With LAK ΔSCF on r2SCAN geometries, we obtain for a Zn atom (neighbours O at 1.88, 1.91 and 2.00 Å; H at 1.80 Å; nearest metal In at 3.05 Å; 1.8 Å from the defect) at an O vacancy holding two H (charge +2; as one H on metal and a hydroxyl; the missing O was bonded to 1 In, 1 Ga and 2 Zn; nearest metals In at 2.0 Å, Zn at 2.2 Å, Zn at 2.4 Å, Ga at 2.6 Å and Zn at 3.5 Å) in amorphous In-Ga-Zn oxide (In:Ga:Zn = 1:1:2) (remark: not checked against measurements; a learned potential made the glass; includes a lasting rearrangement of the glass; without the cell's charged background, about 0.2 eV higher per unit of positive charge) a core-level Zn 2p binding-energy shift (relative to its element's mean in the defect-free film) of 0.45 eV. Calculations on Si-O bond breaking by OH⁻ in the water-solvated Si(CH₃)₂(OH)-OSi(OH)₃ cluster model of a low-permittivity organosilicate (3 additional explicit water molecules, 1 M etchant, associative mechanism) with PBE0-D3(BJ)/SMD//B3LYP-D4 (remark: this method missed its lab check; the change with temperature is unreliable) yield a log10 of the Eyring rate per bond in s⁻¹ (80 °C, 1 mol/L of etchant) of -0.2. Calculations on the reaction of adsorbed H₂O with adsorbed O to give 2 adsorbed OH on Mo(321) with RPBE//rev-vdW-DF2 (remark: no saddle, as the path falls straight to the products) yield an energy of the proposed path's top above the separately adsorbed reactants of 0.22 eV. With HSE06 on r2SCAN geometries, we obtain for substitutional Te on the As site at the As-core 90° Shockley partial in GaAs (F-43m, no. 216) (Burgers vector 1/6⟨112⟩, line along ⟨110⟩, glide plane (111), core structure: glide set, with the double-period reconstruction, one defect per 16.0 Å of line) (remark: not checked against measurements; includes the potential of a charged line, which depends on the cell) a transition level above the bulk valence band (+1/-1, at the core) of 0.54 eV, a transition level above the bulk valence band (-1/-2, at the core) of 0.81 eV and a transition level above the bulk valence band (-2/-3, at the core) of 0.93 eV. With rev-vdW-DF2, we obtain for the reaction Ru(Me-amd)2(CO)2* → Ru(Me-amd)2(CO)* + CO* on Ru(0001) (Me-amd: N,N'-dimethylacetamidinate) a Ru-C distance in the transition state (breaking bond) of 2.44 Å, a magnitude of the transition state's imaginary frequency (rigid slab) of 124 cm-1, a net Bader charge on the adsorbate in the transition state of -0.86 e and a zero-point correction to the forward barrier of -0.01 eV. With DFT-r2SCAN, we obtain for an O atom (bonded to 1 In and 2 Ga; 2.96 Å from the defect) at an O vacancy holding two H (charge +2; as one H on metal and a hydroxyl; the missing O was bonded to 2 In and 1 Ga; nearest metals Ga at 1.8 Å, In at 2.1 Å, In at 3.0 Å, Ga at 3.7 Å and Ga at 3.7 Å) in amorphous-phase InGaZnO₄ (remark: such values missed their lab check; a learned potential made the glass) a quadrupole coupling C_Q of ¹⁷O of 5.18 MHz and a field-gradient asymmetry η of 0.52. Calculations on L12 Ni3Ge (Pm-3m) (r2SCAN structure) with r2SCAN + SOC yield a ballistic conductance per area (across the (001) plane) of 0.264 ×10¹⁵ S/m², a ballistic conductance per area (across the (110) plane) of 0.295 ×10¹⁵ S/m² and a ballistic conductance per area (across the (111) plane) of 0.297 ×10¹⁵ S/m². With RPBE, we obtain for H₂O adsorbate on a distorted, bare cubic TaN(100) slab (molecularly adsorbed at 0.65 per nm²) (remark: the same calculation in r2SCAN+rVV10 missed its lab check; the thin slab distorts; the surface is metastable, as it has a lower form; at best metastable, as a reacted form is lower in r2SCAN+rVV10) an adsorption energy (negative if bound) of -0.47 eV. With scalar-relativistic MP2, we obtain for an isolated neutral Ne–Ba atom pair (lowest state found, referenced to the free atoms) (remark: not checked against measurements) an interaction energy (1.2 Å apart) of 42.05 eV, an interaction energy (1.3 Å apart) of 29.40 eV, an interaction energy (1.4 Å apart) of 20.80 eV, an interaction energy (1.5 Å apart) of 14.72 eV, an interaction energy (1.6 Å apart) of 10.37 eV and an interaction energy (1.8 Å apart) of 5.035 eV. Calculations on the anatase polymorph of TiO₂ with 1 Gd and 1 Ta incorporated substitutionally at Ti sites for every 8 formula units (most stable arrangement identified, P1 cell fully relaxed at 0 GPa, ideal anatase axis convention with a ≤ b) with r2SCAN+rVV10 (remark: not checked against measurements; the cell is polar, so this may be a frozen ferroelectric's response; includes local shifts around the defects) yield an ionic polarization from formal charges of 5.4 μC/cm². With r2SCAN+rVV10, we obtain for the reaction MoF6 → MoF5* + F* (opening one of the surface's Si-N bonds) on amorphous Si₂N₂O (1.7 NH₂/nm², 3.4 OH/nm², 3.4 NH/nm²) (1.18 nm² periodic slab model) (remark: this method missed its lab check on barriers; a higher saddle may lie on the way; its edge-sharing tetrahedra may be unusually reactive; one patch of a glass that a learned potential made; the slab has a lower form) a transition-state energy (relative to the separated reactants) of 0.26 eV. With DLPNO-CCSD(T)/CBS//B3LYP-D4 plus ωB97M-V/SMD solvation, we obtain for HF attack on an Al(OH)₂(H₂O)-NHAl(OH)₂(H₂O) cluster representing AlN with Al–N bond rupture in aqueous medium (with 3 extra explicit water molecules and 1 M etchant, route where the new group first attaches to the metal) (remark: this method missed its lab check; the change with temperature is unreliable; the metal has fewer neighbors than in many solids, so may react far more easily than its film; the metal may hold too few waters; ωB97M-V's barriers on metals are below measured ones; forms with a further bridge, which can be much lower, were left out) a log10 of the Eyring rate per bond in s⁻¹ (80 °C, 1 mol/L of etchant) of 5.9.